{"formula": "a 5-layer stack of MoS2 in AbA BcB CaC AcA CaC stacking", "case": "sites lettered from the bottom, anions in capitals", "xc": "optB86b-vdW", "remark": "not checked against measurements", "change in average atomic-site electrostatic potential from layer 1 to layer 2 (numbered from the bottom up) [mV]": -50.1, "change in average atomic-site electrostatic potential from layer 2 to layer 3 (numbered from the bottom up) [mV]": -59.2, "change in average atomic-site electrostatic potential from layer 3 to layer 4 (numbered from the bottom up) [mV]": -1.6, "change in average atomic-site electrostatic potential from layer 4 to layer 5 (numbered from the bottom up) [mV]": -7.7}